Computed values

At the transition-state theory on r²SCAN+rVV10 level, bis(ethylcyclopentadienyl)ruthenium adsorbed on a full inhibitor layer of N,N-dimethylaniline (bound by PhNMe2 → C8H10N* + ½ H2; 1.9 per nm²) on bare Ru(0001) surface (1.57 nm² periodic slab model) (remark: not checked against measurements; with estimated vibrations) shows an activation energy of non-dissociative desorption at 250 °C (Arrhenius) of 0.78 eV, a base-10 logarithm of the Arrhenius A factor for non-dissociative desorption in s⁻¹ at 250 °C of 18.2, a common logarithm of k_des in s⁻¹ for the molecularly adsorbed species leaving intact at 150 °C of 8.9, a common logarithm of k_des in s⁻¹ for the molecularly adsorbed species leaving intact at 250 °C of 10.7 and a common logarithm of k_des in s⁻¹ for the molecularly adsorbed species leaving intact at 350 °C of 11.9.